First-principles data

According to DFT-LDA, a two-layer MoSSe stack with atomic planes Se, Mo, S, S, Mo, Se from bottom to top, under interlayer sliding from AbA BcB into AbA CaC stacking (under a vertical pressure of 8 GPa, sites lettered from the bottom, anions in capitals) (remark: not checked against measurements) has a γ_DW (shear, Frenkel-Kontorova) of 1.957 eV/nm, a tensile domain wall energy (Frenkel-Kontorova model) of 3.128 eV/nm and a tensile DW width (FK model) of 3.00 nm.

At the r2SCAN+rVV10 level, a two-layer WSSe stack with atomic planes S, W, Se, Se, W, S from bottom to top, under interlayer sliding from AbA BcB into AbA CaC stacking (at +4% biaxial strain, sites lettered from the bottom, anions in capitals) (remark: not checked against measurements) shows a γ_DW (shear, Frenkel-Kontorova) of 0.834 eV/nm, a tensile domain wall energy (Frenkel-Kontorova model) of 1.334 eV/nm and a tensile DW width (FK model) of 6.43 nm.

According to rev-vdW-DF2, a bilayer of α-In2Se3-type Al2Se3, top layer fourfold side down and bottom layer fourfold side up, sliding from AcBbA BcCaB to AcBbA CaAbC stacking (sites lettered from the bottom, anions in capitals) (remark: not checked against measurements; sensitive to the choice of valence shells) has a γ_DW (shear, Frenkel-Kontorova) of 0.706 eV/nm, a tensile domain wall energy (Frenkel-Kontorova model) of 1.199 eV/nm and a tensile DW width (FK model) of 7.95 nm.

At the optB86b-vdW level, Ga2SSe (GaSe structure) bilayer, layers ordered S-Ga-Ga-Se then Se-Ga-Ga-S going up, under AbbA BccB → AbbA CaaC sliding (sites lettered from the bottom, anions in capitals) (remark: not checked against measurements; sensitive to the choice of valence shells) shows a γ_DW (shear, Frenkel-Kontorova) of 0.652 eV/nm, a tensile domain wall energy (Frenkel-Kontorova model) of 1.051 eV/nm and a tensile DW width (FK model) of 7.11 nm.

At the optB86b-vdW level, a bilayer of H-MoSeTe (Se-Mo-Te from the bottom) on H-MoSeTe (Te-Mo-Se from the bottom) sliding from AbA BcB to AbA CaC stacking (sites lettered from the bottom, anions in capitals) (remark: not checked against measurements; sensitive to the choice of valence shells) shows a γ_DW (shear, Frenkel-Kontorova) of 0.935 eV/nm, a tensile domain wall energy (Frenkel-Kontorova model) of 1.488 eV/nm and a tensile DW width (FK model) of 5.54 nm.

At the rev-vdW-DF2 level, a parallel bilayer of boron phosphide sliding from Ab Bc to Ab Ca stacking (sites lettered from the bottom, anions in capitals) (remark: not checked against measurements) shows a γ_DW (shear, Frenkel-Kontorova) of 0.762 eV/nm, a tensile domain wall energy (Frenkel-Kontorova model) of 1.259 eV/nm and a tensile DW width (FK model) of 8.14 nm.